r²SCAN predicts that CsK3Mg4F12 [Cmcm] has a ΔH_f of -3.54 eV atom⁻¹.
r²SCAN predicts that ordered In0.5Al1.5O3 [Pna2_1] has a bulk modulus B_0 of 170 GPa.
r²SCAN predicts that Hf2GeSeS4 [P2_1/m] has a volume per atom of 24.2 Å3/atom.
r²SCAN gives LaNiRu [Imma] a mass density of 9.42 g/cm^3, an E_compound − E_competing phases of -10 meV atom⁻¹, an E_coh per atom of 5.20 eV atom⁻¹ and a DOS at the Fermi level of 0.69 per eV per atom.